Calculated properties

## monoclinic (P21/c) Hf0.5Zr0.5O2 with Y on 6.25% of the cation sites and Ta on 6.25% of the cation sites, clamped to the polar phase's (001) plane at 0% biaxial strain, in its own lowest orientation, one quasi-random Hf14Zr14Y2Ta2O64 cell
HSE06 on r2SCAN+rVV10 geometries results
remark: not checked against measurements
calculated band-gap energy (counting any defect levels): 5.21 eV

## the gas-phase ion-pair formation e⁻ + SiMe3(acac) → SiMe3⁺ + acac⁻ + e⁻, acac: acetylacetonato
PBE0-D3(BJ)//ωB97X-D3(BJ) results
remark: not checked against measurements
thermochemical reaction threshold ΔE(0 K): 7.57 eV

## the gas-phase dissociative electron attachment e⁻ + CF3COF → CF3⁻ + FCO, parent molecule: trifluoroacetyl fluoride
CCSD(T)//ωB97X-D3(BJ) results
remark: not checked against measurements
thermochemical reaction threshold ΔE(0 K): 2.09 eV

## polar o-phase (Pca21) HfO2 (111) film with 3 layers of metal ions and vacuum on both sides, polar axis c, with 4 H2O taken up on each face and 1 × (H⁺ taken off on the positive face and H⁺ added on the negative face) per 45 Å² cell
one-shot HSE06 on r2SCAN+rVV10 orbitals and geometries results
remark: not checked against measurements; some molecules are loosely bound and turn easily; sensitive to the arrangement of H; the k-mesh can miss a band edge
ionisation potential at the positive polar surface: 6.95 eV
ionization potential (IP) of the negative polar face: 6.08 eV

## solid Ru(C14H24OSi2)(CO)3 (C14H24OSi2 has SMILES C[Si](C)(C)C1=C2CCCC2=C([Si](C)(C)C)C1=O), molecular crystal, space group P212121, 4 formula units per primitive cell
r2SCAN-D4//rev-vdW-DF2 results
remark: the same calculation in rev-vdW-DF2 missed its lab check on differences between like compounds
static sublimation energy without vibrational contributions: 108.4 kJ/mol
sublimation enthalpy at 298 K from the static energy with a −2RT correction: 103.4 kJ/mol
D4 contribution to ΔE_sub (static): 72.9 kJ/mol

## H at the Σ3 (110) twist grain boundary in bcc Mo, interstitial, 4.75 solute atoms per nm²
LAK + Landauer transport results
remark: the same calculation in r2SCAN missed its lab check on pure metals' clean boundaries; may not be converged
excess specific resistance relative to the clean boundary: 0.119 fΩ m²
specific resistance (resistance × area): 0.911 fΩ m²
R̄: 50.3 %
Landauer conductance per unit area: 0.5522 ×10¹⁵ S/m²

## single Co impurity on a lattice site in the uppermost plane of the stepped (211) surface of Ir
rev-vdW-DF2 results
remark: this method missed its lab check on pure metals
substitutional formation energy referenced to ferromagnetic solid Co and to solid Ir: -0.13 eV
segregation energy relative to the equivalent site 4.6 Å below the surface (negative if this site is favored): -0.36 eV

## Cu (Fm-3m), P at an interstitial site, under 1 bar of P2, if no compound forms
r2SCAN results
remark: not checked against measurements
log₁₀ ceq (dissolved P atoms per host atom, T = 100 °C): -23.6
log₁₀ ceq (dissolved P atoms per host atom, T = 400 °C): -14.8
log₁₀ ceq (dissolved P atoms per host atom, T = 800 °C): -10.6

## amorphous Al2O3 with 7.2 OH per nm², benzaldehyde adsorbed, 1.11 nm² cell
r2SCAN+rVV10 results
remark: not checked against measurements; one patch of a glass that a learned potential made; the slab has a lower form
E_ads of the molecule (negative = bound): -1.22 eV

## a-Si3N4 with an areal density of 4.3 per nm² for NH2 and 4.3 per nm² for NH, dichlorodimethylsilane adsorbed, 1.16 nm² cell, gas at 10 Pa
transition-state theory on rev-vdW-DF2//r2SCAN+rVV10 results
remark: not checked against measurements; one patch of a glass that a learned potential made; the slab has a lower form
log10 of the fractional coverage of physisorbed or chemisorbed intact molecules in equilibrium with the gas at 250 °C, not counting reactions: -9.2

## gaseous SnOI2, name: diiodooxotin
ωB97M-V//ωB97X-D3(BJ) results
remark: not checked against measurements; probably a little low, as the bonds to iodine come out too short
electron affinity at the fixed neutral geometry: 1.76 eV

## gaseous CuCl(thf), name: chloro(tetrahydrofuran)copper
binary-encounter-Bethe (BEB) theory on Hartree-Fock orbitals with an ωB97M-V threshold results
remark: not checked against measurements; its ionization threshold is unsure; Hartree-Fock's electronic state may differ from DFT's
maximum total ionisation cross section by electron impact: 16.8 Å²
position of the maximum in the electron ionisation cross-section: 87 eV

## free-standing β-Ga2O3 (-201) slab (C2/m phase) with 6 cation layers, indexed on a 12.2 × 3.0 × 5.8 Å cell, 2×1 cell, with 6 H2O taken up on each face per 45 Å² cell
r2SCAN+rVV10 results
remark: not checked against measurements
avg. bond length of surface O (CN = 3): 1.89 Å
average Bader charge on surface O atoms bonded to 3 cations: -1.30 e
mean cation–OH bond distance for 1-fold coordinated OH at the surface: 1.84 Å
average Bader charge per surface OH with 1 cation neighbor: -0.66 e
average bond length d_avg between surface OH and its 3 coordinating cations: 2.03 Å
average Bader charge per surface OH group with 3 cation neighbors: -0.65 e

## gas-phase dissociation MgH(OMe)⁻ → Mg(OMe) + H⁻
ωB97M-V//ωB97X-D3(BJ) results
remark: not checked against measurements
dissociation energy (T = 0 K): 2.39 eV

## amorphous In-Ga-Zn oxide (In:Ga:Zn = 1:1:2), O atom (bonded to 2 In and 1 Zn; 3.09 Å from the defect) at an O vacancy holding one H (charge +1; as H on metal; the missing O was bonded to 2 In and 2 Zn; nearest metals Zn at 1.9 Å, In at 2.1 Å, In at 2.5 Å, Zn at 3.0 Å and Ga at 3.4 Å)
r2SCAN results
remark: such values missed their lab check; a learned potential made the glass
¹⁷O QCC (C_Q): 5.46 MHz
asymmetry parameter of the nuclear quadrupole interaction: 0.47

## reaction cyclo[C(C(C)(CH2))CH(O)CC(C)CHCH]* → CH2C(C)CCHCHC(C)CCHO* on Ru(0001)
RPBE//rev-vdW-DF2 results
remark: not checked against measurements
ΔEr (each adsorbed species calculated separately): -0.74 eV

## gaseous SiMe2(tBu), name: (tert-butyl)dimethylsilicon
PBE0-D3(BJ)//ωB97X-D3(BJ) results
remark: this method's mean absolute error is over its lab check's limit
EA_ad: 0.84 eV

## otherwise hydrogen-saturated 2×1 silicon (001) surface, band of the Si-Ge stretch of GeH3 bonded to Si (mixed with the motion of the slab's own bonds; 2 modes per cell) at the reacting site after the step Ge2H6(g) → GeH3* + GeH3* (at the two atoms of one dimer (bare Si and bare Si)), 2.4 nm² cell
r2SCAN+rVV10 results
remark: the product may have lower forms
mean bond distance of the stretching bonds: 2.372 Å
k∥ (Cartesian, interatomic, along the bond): 8.6 eV/Å²

## a-InGaZnO4 obtained at a quenching rate of 270 K ps⁻¹, Zn atom (bonded to 3 O; 2.67 Å from the defect) at interstitial H (charge -1; as a hydroxyl; nearest metals Ga at 2.6 Å, Zn at 2.6 Å, Ga at 2.7 Å, Zn at 2.7 Å and In at 3.0 Å)
r2SCAN results
remark: not checked against measurements; a learned potential made the glass; it may ionize in a larger cell; metals trap two of the electrons, and in HSE06 such forms are almost never as stable as charge +1; includes a lasting rearrangement of the glass; without the cell's charged background, about 0.2 eV higher per unit of positive charge; with the core hole its sign may differ
initial-state zinc 1s core-electron binding energy minus its mean value in the film without defects: 0.47 eV
initial-state ΔBE(Zn 1s) vs. the same atom without the defect: 0.27 eV

## the gas-phase dissociation AlHI2 → AlHI + I
PBE0-D3(BJ)//ωB97X-D3(BJ) results
remark: not checked against measurements
bond dissociation energy at 0 K: 3.42 eV

## Mg-doped wurtzite ZnO with Mg on 16.7% of cation sites, (0001) film at -2% biaxial strain, one quasi-random Zn40Mg8O48 cell, uniform polarization reversal through the layered hexagonal structure
r2SCAN+rVV10 results
transition-state cell volume normalized per cation site: 22.26 Å3
c/a at the transition state: 1.618
calculated band-gap energy (at the transition state): 1.68 eV

## dissociation of adsorbed CH2 into adsorbed CH and H on the Al/Ni-terminated NiAl(110) surface
optB88-vdW//rev-vdW-DF2 results
remark: not checked against measurements
ΔEr (each adsorbed species calculated separately): -0.31 eV

## an isolated pair of neutral Si atoms, lowest electronic state found, relative to the separate atoms
scalar-relativistic MP2 results
remark: not checked against measurements
E_int at R = 1.5 Å: 4.297 eV
E_int at R = 1.6 Å: 1.375 eV
E_int at R = 1.8 Å: -1.670 eV
E_int at R = 2 Å: -2.873 eV

## the gas-phase dissociative ionization e⁻ + IrO2Cl → IrOCl + O⁺ + 2 e⁻
B2GP-PLYP-D3(BJ)//ωB97X-D3(BJ) results
remark: not checked against measurements
thermochemical reaction threshold ΔE(0 K): 18.71 eV